With r2SCAN+rVV10, we obtain for SiH3(NiPr2) on anatase TiO2(101) fluorinated to 5.2 nm⁻² terminal F plus 5.2 nm⁻² bridging F (coverage 0.86 per nm², intact) (remark: the gap nearly closes, so it's sensitive to the cell and method) a closest nonbonded contact between adsorbate H and surface F of 2.36 Å, a maximum change in Si–N bond length upon adsorption of 0.037 Å, a maximum change in Si–H bond length upon adsorption of -0.011 Å and a largest change in C-C bond length on adsorption of -0.010 Å.